Simulation summary

NaGaSe2(1 0 1) slab (space group I4/mcm, #140), 9.9 Å thin film; PBE0@PBE; valence band maximum below the vacuum level: 6.4 eV
NbWS4 (space group P-6m2, #187), substitutional Br impurity at the S site (next to 3 W), 1 of 16 replaced; PBE+D3(BJ); a: 3.227 Å; c-axis length: 11.93 Å; doped-site bond distance d_avg, averaged over the 3 nearest neighbours: 2.601 Å; change in average atomic volume: -0.285 %
Y2Sc3AlN6 (space group P3m1, #156), substitutional Ba impurity at the Y site (site 2 of 2), 16.7% Ba substitution; LDA; a: 3.217 Å; c-axis length: 15.77 Å; doped-site bond distance d_avg, averaged over the 6 nearest neighbours: 2.560 Å; change in average atomic volume: 2.745 %
Nb4TaVC2N4 (space group Cm, #8); MACE-MPA-0 (machine-learned potential); bulk elastic modulus: 337 GPa
SnGeO4 (space group C2, #5); revPBE; formation energy per atom: -1.4 eV/atom
antifluorite Mg2Sn, neutral Mg self-interstitial, tin-rich, 24 atoms/cell; PET-OMat-S (machine-learned potential); E_f: 0.9 eV
LiAg2, (001)-cut slab, film thickness ca. 14 Å, {0001} surface in the underlying hexagonal setting, Cd substitution at the outermost Ag positions; PBEsol; electronic density of states near the Fermi level (within about 0.2 eV): 0.378 states/eV per atom
Ga2NAs (space group R3m, #160), neutral H interstitial defect, supercell size: 28 atoms, reference: pure elements; SevenNet-0 (machine-learned potential); E_f: -0.8 eV
VTa2NbO8 (space group Cmm2, #35); CHGNet 0.3.0 (machine-learned potential); mean atomic volume: 12 Å3/atom
NbV3O8 (space group Pmm2), N substituting for O (site 1 of 6), 6.25% N; PBEsol; a: 3.866 Å; b-axis lattice constant: 5.987 Å; c-axis length: 8.502 Å; doped-site bond distance d_avg, averaged over the 3 nearest neighbours: 1.867 Å; change in average atomic volume: -0.881 %
Nb2O5 (space group Pmmn, #59); PBE (remark: doubtful: it includes the strain energy of another functional's geometry); formation energy per atom: -2.6 eV/atom [experiment: Nb2O5 (phase not stated): formation enthalpy -1905.8 kJ/mol]
NbTiAl10 (space group P312, #149), substitutional Sn impurity at the Al site (site 2 of 5), 1 of 30 replaced; LDA (remark: doubtful: it includes the strain energy of another functional's geometry); energy of substitution: 0.4 eV
BiI3-type FeCl3, 2D form, 3-layer stack; rVV10 (remark: not the ground state); energy of cleavage: 0.3 J/m2
Sc5Ta5Ge6 (space group Pm, #6), neutral vacancy on the Sc sublattice (site 4 of 4), 32-atom simulation cell; r2SCAN; electronic density of states near the Fermi level (within about 0.4 eV): 0.543 states/eV per atom
Sr2CoNiO5 (space group P4/mmm, #123); TPSS (remark: doubtful: it includes the strain energy of another functional's geometry); formation energy per atom: -1.8 eV/atom
BaSe2(0 1 0) slab (space group C2/c, #15), 4.8 Å thin film; PBE; valence band maximum below the vacuum level: 5.2 eV
Ga2AsSb (space group P3m1, #156), neutral Sb antisite on the As site, 36-atom simulation cell; PBE; mean outward relaxation of the nearest neighbours around the defect: 0.124 Å; max. displacement of host atoms: 0.149 Å
PbCdTe2 (space group R3m), sheet, 1 layer; LDA; energy of cleavage: 0.2 J/m2
MnCrFe8B4Si2 (space group I4/m, #87); TPSS; electronic density of states near the Fermi level (within about 0.4 eV): 0.804 states/eV per atom; near-EF spin polarization: -15.32 %; maximum atom-resolved spin moment: 2.084 μB
MnFePdSi (space group F-43m, #216), substitutional Pt impurity at the Pd site, 12.5% Pt substitution; WC; electronic density of states near the Fermi level (within about 0.4 eV): 0.451 states/eV per atom; near-EF spin polarization: 45.94 %; net magnetic moment of the simulation cell (spin only): 39.74 μB; maximum atom-resolved spin moment: 3.292 μB
ZrSiO4(1 0 0) slab (space group I-4m2, #119), 3.7 Å thin film; PBE; electron affinity: 3.8 eV
ZnCdGeSiO6 (space group Pc); r2SCAN; theoretical density: 6.673 g/cc; mean distance to the closest neighbouring atom: 1.876 Å; a: 5.032 Å; b-axis lattice constant: 5.117 Å; c-axis length: 8.806 Å; β (conventional cell): 124.7 °
WVC2 (space group Pmm2); r2SCAN; a: 2.766 Å; b-axis lattice constant: 2.875 Å; c-axis length: 4.972 Å
Cr3NiSb4(10-10) slab (space group P-3m1, #164), 10.3 Å thin film; LDA; work function φ: 4.8 eV